Computed values

We ran RPBE on r²SCAN geometries on Sn hopping between interstitial positions in hexagonal ZrB2 (zirconium diboride) (P6/mmm) (remark: not checked against measurements) and found that its ΔE (true interstitial − most stable form, on a host atom's site) is 4.30 eV.